DFT results

## TaNbMo2 (P4/mmm)
DFT (r2SCAN) results
states at Fermi level with spin-orbit coupling: 0.55 per eV per atom

## TlCrHfSe4 (P2/m, No. 10)
r2SCAN+rVV10 results
largest spin moment within a sphere: 2.92 μB

## Ca2ScHfO6 (P2_1/c, No. 14)
hybrid DFT (HSE06) results
computed band gap: 0.00 eV

## SrIr3Ge2 (P6/mmm)
DFT (r2SCAN) results
absorption of a small sphere in water (400 to 700 nm): 22 μm²/μm³
absorption of a small sphere in water (700 to 1350 nm): 3.9 μm²/μm³

## Dy5Ru19P12 (P-62m, No. 189)
DFT (r2SCAN) results
volume: 14.7 Å³/atom

## C17H14BFN2O2 (P2_1, No. 4)
r2SCAN+rVV10 results
electrons per atom (filled shells, O 2p): 4.5
band centre from the valence band top (filled shells, O 2p): -5.17 eV
electrons per atom (filled shells, N 2p): 3.5
band centre from the valence band top (filled shells, N 2p): -6.50 eV
electrons per atom (filled shells, F 2p): 5.5
band centre from the valence band top (filled shells, F 2p): -5.05 eV

## Y6PdAl2 (P4_2/mnm, No. 136)
DFT (r2SCAN) results
absorption of a small sphere in water (400 to 700 nm): 23 μm²/μm³
absorption of a small sphere in water (700 to 1350 nm): 5.8 μm²/μm³

## K4Mg2SnGe (Amm2, No. 38)
DFT (r2SCAN) results
distance to the next valence band: 0.25 eV

## K2La2Ti3O10 (I4/mmm, No. 139)
DFT (r2SCAN) results
field gradient Vzz (K): 1.09 ×10²¹ V/m²
field gradient's asymmetry (K): 0.00
quadrupole coupling size (K): 1.59 MHz
highest NQR line (K): 0.793 MHz
field gradient Vzz (La): 1.92 ×10²¹ V/m²
field gradient's asymmetry (La): 0.00

## Sr2TbPaS6 (P2_1/c, No. 14)
r2SCAN+rVV10 shifted to the HSE06 gap results
remark: 4f levels left out
onset of direct absorption at 1 per μm: 3.33 eV
computed onset above band gap: 0.13 eV
onset of direct absorption at 10 per μm: 3.47 eV
direct absorption at 589 nm: 0.00 per μm
efficiency of an ideal solar cell 0.5 μm thick by direct absorption: 2.2 %

## niobium oxynitride (P2_1/m, No. 11)
DFT (r2SCAN) results
mean Bader charge (Nb): 2.66 e
mean Bader charge (O): -1.19 e
mean Bader charge (N): -1.48 e

## Co2(CO3)Cl2 (P2_1/m, No. 11)
r2SCAN+U+rVV10 shifted to the HSE06 gap results
refractive index at 589 nm (along b): 1.85
refractive index at 589 nm (nearly perpendicular to the ab plane): 1.90
refractive index at 589 nm (at 7° from a): 1.91